DFT results

Calculations on Ag$_2$Au$_2$TeSe (space group Cmm2) with HSE06+D3(BJ) (remark: doubtful: it includes the strain energy of another functional's geometry) yield a ΔH$_{mix}$ relative to Ag$_4$TeSe (P4mm) and Au$_4$TeSe (P4mm) of -32.99 meV/atom.